First-principles data

HfZrO4 (space group Pc), Al on Zr's site next to W on Hf's site, polar orthorhombic phase, Hf and Zr in alternate (001) planes, charge -1, spin 1, about C1 symmetry, nucleus: W with 7 O at 2.02 to 2.27 Å, part of the defect and with the most spin by DD-PBE0 on HSE06 geometries => net spin on the atom (in its Voronoi cell) 1.506 electrons
GaN (gallium nitride), Zn–Zn defect pair (Zn<sub>Ga</sub>–Zn<sub>Ga</sub>), charge 0, spin 1, about Cs symmetry by HSE06 (remark: probably depends on the cell's size) => net spin on all the Ga atoms -0.09 electrons, net spin on all the N atoms 2.00 electrons, net spin on all the Zn atoms 0.09 electrons
the reactant complex of the gas-phase abstraction In(CH3)3 + Br → In(CH2)(CH3)2 + HBr, doublet by PBE0-D3(BJ)//ωB97X-D3(BJ) (remark: not checked against measurements) => enthalpy at 298 K relative to the separated reactants -138.0 kJ/mol
a-Ga<sub>2</sub>O<sub>3</sub>, O atom (bonded to 4 Ga; 2.98 Å from the defect) at interstitial H (charge -1; as H on metal; nearest metals Ga at 1.5 Å, Ga at 2.6 Å, Ga at 2.6 Å, Ga at 2.7 Å and Ga at 3.4 Å) by LAK on r2SCAN geometries (remark: such values missed their lab check; a learned potential made the glass; usually not the lowest form at this charge) => quadrupole coupling C_Q of ¹⁷O -2.28 MHz
Si<sub>40</sub>O<sub>40</sub>N<sub>18</sub>C<sub>10</sub>H<sub>14</sub> model of amorphous SiOCN with 11 at.% hydrogen, reaction Si-C + CH3OH → Si-OCH3 + H-C of one molecule with one Si-C bond, at one 1.86 Å bond picked as typical, with the attacked Si bonded to 2 O, 1 N and 1 C, and the leaving C to 2 H and 2 Si at angles of 109°, 110° and 112° to the bond, at the transition state by r2SCAN+rVV10 (remark: the glass is a bond-switching model) => Bader charge of the attacked Si 3.16 e, Bader charge of the leaving C -1.31 e, Bader charge of the molecule's O -1.29 e, Bader charge of the transferred H 0.32 e
Si (silicon), In–Ni defect pair (In<sub>Si</sub>–Ni<sub>i</sub>), net spin 1 μB at charge 0 and 0 μB at charge -1, in a metastable form at charge 0 by DD-r2SCAN (remark: depends on the cell's size; such values missed their lab check) => relaxation energy (charge 0, from the geometry of charge -1) 0.02 eV, Huang Rhys factor (charge 0, from the geometry of charge -1) 0.94, effective phonon energy (charge 0, along the 0/-1 configuration coordinate) 21 meV, relaxation energy (charge -1, from the geometry of charge 0) 0.03 eV, Huang Rhys factor (charge -1, from the geometry of charge 0) 1.1, effective phonon energy (charge -1, along the 0/-1 configuration coordinate) 23 meV
Zr<sub>2</sub>Al<sub>2</sub>O<sub>7</sub> (amorphous), one Kr atom, at one cell's bottleneck, centred 1.01 Å from the nearest atom of the undisturbed glass, closest contact Kr to O 2.64 Å by r2SCAN+rVV10 (remark: a learned potential made the glass; bonds of the glass change; the gas only turns or shifts at the saddle; the barrier is only a lower bound for its path; a lower path may be missing) => length of the hop over the barrier 0.5 Å, largest net move of an atom of the glass in the hop over the barrier 1.7 Å, barrier of that single hop from its shallower side (at coarser settings) 0.39 eV, barrier of that single hop from its deeper side (at coarser settings) 1.68 eV
fluorinated wurtzite ZnO(10-10) slab, 11.9 F per nm², surface O atom (bonded to 4 Zn; 1.7 Å below the adsorbate-free surface's top heavy atom) beside reacted hexafluoroacetylacetone (enol) (split into C5HF6O2 (on Zn) and H (on O)), coverage 0.75 per nm² by PBEsol ΔSCF on r2SCAN+rVV10 geometries (remark: its lab check passed, but had no case like this; the surface is metastable, as it has a lower form; other products may be lower) => core-level O 1s binding energy (from the vacuum level of the adsorbate-free surface, calibrated to one measured line) 537.00 eV, core-level O 1s binding-energy shift (relative to the substrate's own line) -0.19 eV
Ta–O bond scission in TaO(OH)<sub>2</sub>-OTaO(OH)<sub>2</sub>, a molecular model of Ta<sub>2</sub>O<sub>5</sub>, via acidic hydrolysis with H<sub>3</sub>O⁺ in water, 2 further explicit waters, etchant at 1 mol/L, hydrolysis by ωB97M-V/SMD//B3LYP-D4 (remark: this method missed its lab check; no saddle was found, so a constrained structure stands in for it; includes the metal's uptake of water; the metal may hold too few waters; forms with a further bridge, which can be much lower, were left out) => electronic energy of the transition state relative to the separated reactants (Ta-O breaks) -92.1 kJ/mol
Mo(cyclo[CCHCHCHCH]) adsorbed on Si-terminated Mo3Si(110) precovered with 20.7 Si per nm², 1.35 nm² cell by rev-vdW-DF2 (remark: the surface itself rearranges; the layer rearranges into a lower form than its reference; an adsorbed state may be short-lived; the layer is metastable) => net Bader charge on the adsorbate -0.42 e, work function change on adsorption -0.54 eV, highest harmonic wavenumber of the adsorbate 3147 cm-1
zinc-blende GaAs (space group F-43m), Be on Ga's site next to a vacancy of As, charge +2, atom: Be with 3 As at 2.21 Å, part of the defect by HSE06 ΔSCF on r2SCAN geometries (remark: such values missed their lab check, which had only other elements; one k-point can split like atoms by about 0.3 eV) => core-level Be 1s binding-energy shift (relative to Be on Ga's site at charge -1) 1.18 eV
one adsorbed Ti atom on a (111)-oriented Al substrate compressed by 1.5% along both in-plane directions by r2SCAN+rVV10 (remark: this method missed its lab check on metal adatoms) => adsorption energy from the free atom (negative if bound) -2.930 eV
Zn(CH<sub>3</sub>)<sub>2</sub> + NH<sub>2</sub> → Zn(CH<sub>2</sub>)(CH<sub>3</sub>) + NH<sub>3</sub> (abstraction, gas phase) by transition-state theory with Eckart tunneling on ωB97M-V//ωB97X-D3(BJ) => log10 of the reaction probability per collision (100 °C, high-pressure limit) -7.3, log10 of the reaction probability per collision (200 °C, high-pressure limit) -6.7, log10 of the reaction probability per collision (300 °C, high-pressure limit) -6.2, log10 of the reaction probability per collision (400 °C, high-pressure limit) -5.7
antipolar orthorhombic Pbca HfO<sub>2</sub> with cation fractions of 6.25% strontium and 12.5% niobium, stress-free, one quasi-random Hf26Nb4Sr2O64 cell by r2SCAN (remark: not checked against measurements) => shortest edge of the pseudocubic cell 5.024 Å, middle edge of the pseudocubic cell 5.086 Å, longest edge of the pseudocubic cell 5.248 Å
MgO (magnesium oxide), Mg-site Tc, charge +3, spin 1, about D4h symmetry, nucleus: O with 1 Tc at 2.01 Å and 5 Mg at 2.16 to 2.28 Å, 2.01 Å from the atom with the most spin, mean of 2 alike by HSE06 => net p spin on the atom (in its PAW sphere) 0.071 electrons
CCCHC(CF<sub>2</sub>)O* → CCCHC(CF)O* + F* step on a θ-CuAl<sub>2</sub>(101) slab with mixed Al/Cu termination by rev-vdW-DF2 (remark: not checked against measurements) => reaction energy (each species adsorbed separately) -1.53 eV